Computed values

r²SCAN+U gives NaFeMo2O8 (C2/m) a magnetization M of 0.00 Bohr magnetons per atom.

r²SCAN+rVV10 gives Na2RuNbO6 (P21/c) a density ρ of 5.04 g/cm³, an energy above the lowest-energy combination of other phases of 10 meV atom⁻¹ and a cohesive energy per atom of 5.38 eV/atom.

r²SCAN+rVV10 gives ordered CoI0.75Br2.25 (P1) a cell volume per atom of 29.6 Å3/atom.

DFT (r2SCAN) predicts that La2Mn3P4 (Ibam) has a cell volume per atom of 20.0 Å3/atom.

DFT (r2SCAN) gives ordered Mg0.5Zn0.5SiP2 (C2) a magnetization M of 0.00 Bohr magnetons per atom.

DFT (LDA) gives IrSi3BAs4 (P1) a formation energy per atom of -0.26 eV/atom.

an optimally tuned hybrid (PBE-based) predicts that TlPF6 (Pa-3) has a tuned percentage of short-range HF exchange of 64.9 % and a spread Ω of the Wannier function used in the optimal tuning of 1.18 Å².

r²SCAN+rVV10 predicts that Na-jarosite (NaFe3(SO4)2(OH)6) (remark: the magnetic order is undecided) has a magnetization M of 0.19 Bohr magnetons per atom.